| Compound | Case | Theory | Remark | Result |
|---|---|---|---|---|
| amorphous In-Ga oxide (In:Ga = 1:5) | Ga atom (bonded to 5 O; 3.21 Å from the defect) at an O vacancy (charge +2; the missing O was bonded to 3 Ga; nearest metals Ga at 1.8 Å, Ga at 2.0 Å, Ga at 2.3 Å, Ga at 2.5 Å and Ga at 3.2 Å) | HSE06 on r2SCAN geometries | such values missed their lab check; a learned potential made the glass; includes a lasting rearrangement of the glass | quadrupole interaction constant C_Q of the ⁷¹Ga nucleus 27.8 MHz |
| amorphous indium gallium zinc oxide with an atomic ratio of In:Ga:Zn = 1:4:1 | Ga atom (bonded to 4 O; 3.90 Å from the defect) at interstitial H (charge +1; as a hydroxyl; nearest metals Ga at 2.5 Å, Ga at 2.6 Å, Ga at 2.6 Å, Ga at 3.1 Å and Ga at 3.2 Å) | r2SCAN meta-GGA | such values missed their lab check; a learned potential made the glass | quadrupole interaction constant C_Q of the ⁷¹Ga nucleus 16.6 MHz; EFG tensor asymmetry 0.17 |
| amorphous In-Ga-O with In:Ga = 2:1 | Ga atom (bonded to 5 O at 1.84 to 2.05 Å), no defects, quench #4 | r2SCAN with semicore states | such values missed their lab check; a learned potential made the glass | quadrupole interaction constant C_Q of the ⁷¹Ga nucleus 16.6 MHz |
| amorphous indium gallium zinc oxide with an atomic ratio of In:Ga:Zn = 3:2:1 | Ga atom (bonded to 4 O; to 5 O without the defect; 2.31 Å from the defect) at an O vacancy holding one H (charge -1; as H on metal; the missing O was bonded to 2 In and 2 Ga; nearest metals Ga at 1.6 Å, Ga at 1.7 Å, In at 2.5 Å, In at 2.9 Å and In at 3.5 Å) | HSE06 on r2SCAN geometries | such values missed their lab check; a learned potential made the glass; metals trap two of the electrons, and in HSE06 such forms are almost never as stable as charge +1; includes a lasting rearrangement of the glass | quadrupole interaction constant C_Q of the ⁷¹Ga nucleus 23.4 MHz |
| amorphous Ga-Zn-O with Ga:Zn = 5:1 | Ga atom (bonded to 4 O; 2.63 Å from the defect) at an O vacancy (charge +2; the missing O was bonded to 3 Ga; nearest metals Ga at 1.9 Å, Ga at 2.6 Å, Ga at 2.8 Å, Ga at 3.0 Å and Ga at 3.0 Å) | LAK on r2SCAN geometries | such values missed their lab check; a learned potential made the glass; includes a lasting rearrangement of the glass | quadrupole interaction constant C_Q of the ⁷¹Ga nucleus 24.7 MHz |
| a-Ga2O3 | Ga atom (bonded to 4 O; 3.60 Å from the defect) at interstitial H (charge +1; as a hydroxyl; nearest metals Ga at 2.4 Å, Ga at 2.5 Å, Ga at 2.5 Å, Ga at 2.6 Å and Ga at 3.0 Å) | r2SCAN meta-GGA | such values missed their lab check; a learned potential made the glass | quadrupole interaction constant C_Q of the ⁷¹Ga nucleus -7.8 MHz; EFG tensor asymmetry 0.43 |
| amorphous In-Ga-O with In:Ga = 1:1 | Ga atom (bonded to 5 O; 2.52 Å from the defect) at interstitial H (charge +1; as a hydroxyl; nearest metals In at 2.5 Å, Ga at 2.5 Å, Ga at 2.7 Å, Ga at 3.1 Å and Ga at 3.1 Å) | LAK on r2SCAN geometries | such values missed their lab check; a learned potential made the glass; includes a lasting rearrangement of the glass | quadrupole interaction constant C_Q of the ⁷¹Ga nucleus -13.4 MHz |
| amorphous In-Ga-O with In:Ga = 1:2 | Ga atom (with a share of the trapped electrons; neighbours O at 1.83, 1.84 and 1.92 Å; nearest metal In at 2.54 Å; 3.7 Å from the defect) at interstitial H (charge -1; as a hydroxyl; nearest metals Ga at 2.4 Å, Ga at 2.4 Å, Ga at 2.5 Å, In at 2.6 Å and Ga at 3.1 Å) | r2SCAN meta-GGA | such values missed their lab check; a learned potential made the glass; metals trap two of the electrons, and in HSE06 such forms are almost never as stable as charge +1; includes a lasting rearrangement of the glass | quadrupole interaction constant C_Q of the ⁷¹Ga nucleus -12.9 MHz; EFG tensor asymmetry 0.85 |
| amorphous In-Ga-Zn oxide (In:Ga:Zn = 2:3:1) | Ga atom (bonded to 4 O at 1.78 to 1.86 Å), defect-free, quenched sample 8 | LAK on r2SCAN geometries | such values missed their lab check; a learned potential made the glass | quadrupole interaction constant C_Q of the ⁷¹Ga nucleus 19.4 MHz |
| amorphous Ga-Zn oxide (Ga:Zn = 2:1) | Ga atom (bonded to 5 O; 3.90 Å from the defect) at an O vacancy holding two H (charge 0; as two H on metals; the missing O was bonded to 2 Ga and 1 Zn; nearest metals Ga at 1.7 Å, Ga at 1.9 Å, Zn at 2.0 Å, Zn at 3.0 Å and Ga at 3.1 Å) | r2SCAN meta-GGA | such values missed their lab check; a learned potential made the glass | quadrupole interaction constant C_Q of the ⁷¹Ga nucleus -13.8 MHz; EFG tensor asymmetry 0.84 |
| low-density amorphous InGaZnO4 (5.24 g/cm³) | Ga atom (with a share of the trapped electrons; neighbours O at 1.87, 1.89 and 1.92 Å; nearest metal Zn at 2.35 Å; 3.46 Å from the defect) at interstitial H (charge -1; as a hydroxyl; nearest metals Zn at 2.6 Å, In at 2.7 Å, Ga at 3.4 Å, Ga at 3.5 Å and Zn at 3.6 Å) | HSE06 on r2SCAN geometries | such values missed their lab check; a learned potential made the glass; metals trap two of the electrons, and in HSE06 such forms are almost never as stable as charge +1; includes a lasting rearrangement of the glass; the sign means little, as η is near 1 | quadrupole interaction constant C_Q of the ⁷¹Ga nucleus -26.1 MHz; EFG tensor asymmetry 0.96 |
| amorphous Ga-Zn-O with Ga:Zn = 1:1 | Ga atom (bonded to 4 O; 3.50 Å from the defect) at an O vacancy (charge +2; the missing O was bonded to 2 Ga and 1 Zn; nearest metals Zn at 2.0 Å, Ga at 2.2 Å, Ga at 2.9 Å, Zn at 3.3 Å and Ga at 3.5 Å) | LAK on r2SCAN geometries | such values missed their lab check; a learned potential made the glass | quadrupole interaction constant C_Q of the ⁷¹Ga nucleus 18.3 MHz |
| amorphous Ga-Zn-O with Ga:Zn = 1:5 | Ga atom (bonded to 4 O; 2.94 Å from the defect) at an O vacancy (charge +2; the missing O was bonded to 4 Zn; nearest metals Zn at 1.9 Å, Zn at 2.0 Å, Zn at 2.3 Å, Zn at 2.4 Å and Ga at 2.9 Å) | HSE06 on r2SCAN geometries | such values missed their lab check; a learned potential made the glass | quadrupole interaction constant C_Q of the ⁷¹Ga nucleus 18.4 MHz |
| amorphous indium gallium zinc oxide with an atomic ratio of In:Ga:Zn = 1:1:2 | Ga atom (bonded to 4 O; 2.93 Å from the defect) at an O vacancy holding one H (charge +1; as H on metal; the missing O was bonded to 2 Ga and 1 Zn; nearest metals Ga at 1.8 Å, Zn at 2.2 Å, Ga at 2.9 Å, Zn at 3.1 Å and Zn at 3.2 Å) | LAK on r2SCAN geometries | such values missed their lab check; a learned potential made the glass; includes a lasting rearrangement of the glass | quadrupole interaction constant C_Q of the ⁷¹Ga nucleus 22.6 MHz |
| amorphous indium gallium zinc oxide with an atomic ratio of In:Ga:Zn = 1:2:1 | Ga atom (bonded to 4 O; 2.37 Å from the defect) at interstitial H (charge -1; as a hydroxyl; nearest metals Ga at 2.4 Å, Ga at 2.5 Å, In at 3.1 Å, Ga at 3.3 Å and Ga at 3.3 Å) | r2SCAN meta-GGA | such values missed their lab check; a learned potential made the glass; metals trap two of the electrons, and in HSE06 such forms are almost never as stable as charge +1; includes a lasting rearrangement of the glass | quadrupole interaction constant C_Q of the ⁷¹Ga nucleus -8.5 MHz; EFG tensor asymmetry 0.48 |
| amorphous indium gallium zinc oxide with an atomic ratio of In:Ga:Zn = 1:3:2 | Ga atom (bonded to 4 O; 3.31 Å from the defect) at an O vacancy holding one H (charge +1; as H on metal; the missing O was bonded to 2 In, 1 Ga and 1 Zn; nearest metals In at 2.0 Å, Zn at 2.1 Å, In at 2.4 Å, Ga at 3.0 Å and Ga at 3.3 Å) | LAK on r2SCAN geometries | such values missed their lab check; a learned potential made the glass | quadrupole interaction constant C_Q of the ⁷¹Ga nucleus -14.8 MHz |